{"formula": "Li₁₇Sr₂", "sg": "R3̄m, no. 166", "xc": "DFT (r2SCAN)", "formation energy [eV per atom]": 0.0}